DFT results

Compound & Space group & System & Theory & Result \\
\hline
V$_{3}$GeN & Cmcm & at a pressure of 2.5 GPa & r2SCAN meta-GGA & longest Ge–neighbour distance in the first coordination sphere 2.555 Å; ΔV/V -1.201 % \\
ordered Ge$_{0.5}$Si$_{0.5}$O$_{2}$ & P2$_{1}$ & biaxial ε$_{∥}$ = -1.5%, (001) plane & GGA-PBE & longest Ge–neighbour distance in the first coordination sphere 1.768 Å; out-of-plane strain ε$_{⊥}$ for the (001) orientation 0.276 % \\